{"formula": "CsBC4N4", "sg": "I41/a", "xc": "r²SCAN", "occupation n_2p per N atom": 3.5, "N 2p-band center vs. VBM (occupied states) [eV]": -0.80}
{"formula": "CuAl", "sg": "P4/mmm", "xc": "r²SCAN", "occupation n_3d per Cu atom": 9.7, "occupied Cu 3d band centre relative to EF [eV]": -4.62, "occupation n_3p per Al atom": 2.5, "occupied Al 3p band centre relative to EF [eV]": -4.97}
{"formula": "As₄Ca₂Ni₃Pd", "sg": "No. 115", "xc": "r²SCAN", "occupation n_4p per As atom": 4.0, "occupied As 4p band centre relative to EF [eV]": -3.94}
{"formula": "La6Rh3Cu", "sg": "P21/m", "xc": "r²SCAN", "occupation n_5d per La atom": 2.1, "occupied La 5d band centre relative to EF [eV]": -1.92, "occupation n_4f per La atom": 0.2, "occupied La 4f band centre relative to EF [eV]": -2.14, "occupation n_4d per Rh atom": 8.3, "occupied Rh 4d band centre relative to EF [eV]": -2.75}
{"formula": "AuMgSc", "sg": "No. 194", "xc": "r²SCAN", "occupation n_3d per Sc atom": 2.1, "occupied Sc 3d band centre relative to EF [eV]": -1.87, "occupation n_5d per Au atom": 9.6, "occupied Au 5d band centre relative to EF [eV]": -5.10}
{"formula": "YNiRuGe2", "sg": "I-4m2", "xc": "r²SCAN", "occupation n_4d per Y atom": 2.1, "occupied Y 4d band centre relative to EF [eV]": -2.86, "occupation n_3d per Ni atom": 8.8, "occupied Ni 3d band centre relative to EF [eV]": -2.36, "occupation n_4d per Ru atom": 7.5, "occupied Ru 4d band centre relative to EF [eV]": -2.70}
{"formula": "Ge₂LiO₆Sc", "sg": "No. 14", "xc": "r²SCAN", "occupation n_2p per O atom": 5.0, "O 2p-band center vs. VBM (occupied states) [eV]": -2.01}
{"formula": "BiK₃O₉Ta₂", "sg": "No. 164", "xc": "r²SCAN", "occupation n_3p per K atom": 6.0, "K 3p-band center vs. VBM (occupied states) [eV]": -11.15, "occupation n_6s per Bi atom": 0.9, "Bi 6s-band center vs. VBM (occupied states) [eV]": -9.26, "occupation n_6p per Bi atom": 1.1, "Bi 6p-band center vs. VBM (occupied states) [eV]": -4.69}
{"formula": "Ba₄Nb₂O₁₂W", "sg": "No. 160", "xc": "r²SCAN", "occupation n_2p per O atom": 5.0, "O 2p-band center vs. VBM (occupied states) [eV]": -1.89}
{"formula": "C₂₈H₃₄CuN₄O₆", "sg": "No. 2", "xc": "r2SCAN+rVV10", "occupation n_2p per C atom": 2.8, "C 2p-band center vs. VBM (occupied states) [eV]": -4.94, "occupation n_2p per O atom": 4.7, "O 2p-band center vs. VBM (occupied states) [eV]": -3.66}
{"formula": "AgBr₃LiRb", "sg": "No. 11", "xc": "r2SCAN+rVV10", "occupation n_4p per Rb atom": 6.0, "Rb 4p-band center vs. VBM (occupied states) [eV]": -9.81, "occupation n_4d per Ag atom": 9.9, "Ag 4d-band center vs. VBM (occupied states) [eV]": -2.05, "occupation n_4p per Br atom": 5.7, "Br 4p-band center vs. VBM (occupied states) [eV]": -1.91}
{"formula": "Al₂CRhTi₃", "sg": "No. 227", "xc": "r²SCAN", "occupation n_3d per Ti atom": 2.8, "occupied Ti 3d band centre relative to EF [eV]": -1.86, "occupation n_4d per Rh atom": 8.4, "occupied Rh 4d band centre relative to EF [eV]": -3.11, "occupation n_3p per Al atom": 2.4, "occupied Al 3p band centre relative to EF [eV]": -3.03}